HfTi2SiC4 in P3m1, no. 156, (11-20) face, 6.7 Å thick film / HISS / calculated lowest direct band-gap energy E_dir 1.852 eV
Ag2HgSnS3Te in Cm / hybrid DFT (HSE06) / calculated lowest direct band-gap energy E_dir 0.694 eV